compound, space group, theory, DOS near E_F (about ±0.4 eV) [states/eV per atom]
Ag₂Au₈NbTa, "P4/mmm, No. 123", DFT (PBEsol), 0.464